## dried amorphous SiO2, with strained, exposed Si and 1.4 free OH per nm², C atom (bonded to 2 H and 2 C; C-C 1.51 to 1.53 Å) of intact adsorbed BuOH, coverage 0.69 per nm²
r2SCAN+rVV10 results
remark: one small patch, and a learned potential made the glass; the surface is metastable, as it has a lower form
C-H bond distance: 1.10 Å
perpendicular height above the outermost heavy atom of the adsorbate-free substrate: 1.0 Å